According to vdW-DF-cx, a sheet of ScHO2 (space group Cmc21) (2 layers) has an E$_{vac}$ − E$_{CBM}$ of 1.15 eV.
According to MS2, a (111)-oriented surface of purple plague (AuAl$_{2}$) (10.4 Å thick film) has a work function Φ of 4.21 eV.